polar orthorhombic ZrO2 with Sn substituting for 25% of the cations, fully relaxed, single Zr24Sn8O64 SQS / r2SCAN+rVV10 (remark: not checked against measurements) / one third of the trace of the optical dielectric tensor: 4.88